Computed values

In4P3As [R3m] by r2SCAN -> lowest optical phonon at the zone centre (negative if imaginary) 40.59 cm⁻¹
Pb2SeS [P4/mmm], +3% shear strain between [001] and [110] by PBEsol -> energy relative to the unstrained cell 1.310 meV/atom, shear stress 0.546 GPa